DFT results

In2PSb (No. 160), neutral antimony monovacancy (V(Sb)), 28-atom simulation cell, with respect to the elemental phases | PET-OMat-S (machine-learned potential) | ΔEf 1.3 eV
AlNbO4 (aluminum niobate) (No. 65), fluorine incorporated on the oxygen sublattice (F(O)) (next to 1 Al and 2 Nb), 1 of 16 replaced | PBE | net μ_spin per cell 1 μ_B | maximum local spin moment 0.411 μ_B
TaNb5N6 (No. 189) | PBEsol | theoretical bandgap energy 0.0 eV
Al, (311) film, about 11 Å thick, with Ti for the outermost Al | optB86b-vdW (remark: doubtful) | electronic density of states near the Fermi level (within about 0.2 eV) 0.901 states/eV per atom